crystal	space group	case	theory	density of states within about 0.2 eV of the Fermi level [states/eV per atom]	melting point [K]	measured
D023 ZrAl3	I4/mmm	at 5 GPa	r²SCAN	0.248	2153	ZrAl3 (I4/mmm) at ambient pressure: melting point 1853 K